an isolated pair of neutral Rh and Bi atoms, lowest electronic state found by scalar-relativistic r²SCAN -> energy of the next electron configuration found above the lowest (2 Å apart) 0.41 eV, energy of the next electron configuration found above the lowest (2.2 Å apart) 0.12 eV, energy of the next electron configuration found above the lowest (2.4 Å apart) 0.07 eV
Si(001)-(2×1)-Cl surface, reaction Si2H6(g) + Cl* → SiH3* + SiH3Cl(g) (exchange with a surface group; the two bonds swap partners) at a surface Ge atom next to Ge, periodic surface cell, 2.36 nm² by rev-vdW-DF2//r²SCAN+rVV10 (remark: not checked against measurements) -> activation barrier (from the adsorbed state) 2.00 eV, transition-state energy (relative to the separated reactants) 1.78 eV, reverse barrier (from the adsorbed products) 2.28 eV